ordered GaTe0.75Se0.25 (Pm), applied [100]–[010] shear of +4.5% / PET-OMat-S+D3(BJ) (machine-learned potential) / energy relative to the unstrained cell 4.660 meV/atom / shear stress 1.187 GPa
zinc-blende beryllium selenide, applied [001]–[110] shear of +1.12% / r2SCAN / energy relative to the unstrained cell 0.474 meV/atom / shear stress 0.783 GPa
MgGaAlSeSTe2 (P1), +1.5% biaxial (010) strain at constant perpendicular cell length / PBEsol / energy relative to the unstrained cell 3.249 meV/atom / mean in-plane stress, positive in tension 1.223 GPa
Ti2AgAl3 (Cmmm), -0.75% biaxial strain in the (010) plane / EAM (force field) (remark: doubtful: it relaxed to a cell whose proportions differ from the given one's by over 8%) / energy relative to the unstrained cell 0.341 meV/atom / mean in-plane stress, positive in tension -0.435 GPa